amorphous InGaZnO₄ with a low mass density of 5.53 g cm⁻³, O atom (neighbours In at 2.15 Å (which has 6 O), In at 2.22 Å (6 O), Zn at 2.26 Å (3 O), In at 2.45 Å (5 O), In at 2.46 Å (6 O); 2.69 Å from the defect) at an O vacancy holding one H (charge 0; as H on metal; the missing O was bonded to 1 In and 2 Zn; nearest metals Zn at 1.3 Å, Zn at 2.1 Å, In at 2.1 Å, Ga at 3.1 Å and Zn at 3.7 Å); r2SCAN (remark: a learned potential made the glass; it may ionize in a larger cell; this form is never the stable one in HSE06); s-channel spin population in the atom's projector augmented-wave sphere: 0.015 electrons; l = 1 projected spin population in the atom's PAW augmentation sphere: 0.078 electrons